First-principles data

We ran B3LYP-D4/C-PCM with no outer waters on Fe(C3H4N2)(H2O)5²⁺ (aq) (octahedral, quintet, ligand bound by 1 ring N, protonated at ring N; ligand, in any protonation state: imidazole) and found that its Fe–N(ring) bond length is 2.109 angstrom, its shortest Fe–OH2 bond length is 2.166 angstrom and its greatest iron–oxygen bond length to an aqua ligand is 2.190 angstrom.
When [Fe(C3H4N2)(OH)(H2O)4]⁺(aq) (octahedral, quintet, ligand bound by 1 ring N, protonated at ring N; ligand, in any protonation state: imidazole) is calculated with B3LYP-D4/C-PCM with no outer waters, the Fe–N(ring) bond length is 2.139 angstrom, the iron–hydroxide bond length is 1.965 angstrom, the shortest Fe–OH2 bond length is 2.194 angstrom and the greatest iron–oxygen bond length to an aqua ligand is 2.393 angstrom.
We ran B3LYP-D4/C-PCM with no outer waters on the [Fe(C5H5N)(H2O)5]3+ cation in aqueous media (octahedral, sextet, ligand bound by 1 ring N; ligand, in any protonation state: pyridine) and found that its Fe–N(ring) bond length is 2.079 angstrom, its shortest Fe–OH2 bond length is 2.044 angstrom and its greatest iron–oxygen bond length to an aqua ligand is 2.077 angstrom.